Y4IrIn (space group F-43m), Rh substituting for Ir, 1 in 4
functional: mBEEF
remark: doubtful: it includes the strain energy of another functional's geometry
energy of substitution: 0.01 eV

Cs2PdHgCl6 (space group I4/mmm), (100) surface, 14.8 Å film
functional: HSE03
ionization potential: 6.92 eV